At the DFT-PBEsol level, Ta$_2$HgO$_6$ (P4$_2$/mnm, tetragonal) shows an E$_f$ of -2.3 eV atom⁻¹. According to DFT-PBEsol, Ag5Au3 (P4/mmm) has an E$_f$ of 0.0 eV atom⁻¹. According to DFT-PBEsol, FeV$_3$N (Cmcm, orthorhombic) has an E$_f$ of -0.7 eV atom⁻¹. At the HSE06+D3(BJ) level, C6H8N2Se2 (P21/c) (remark: doubtful: it includes the strain energy of another functional's geometry) shows an E$_f$ of 0.0 eV atom⁻¹.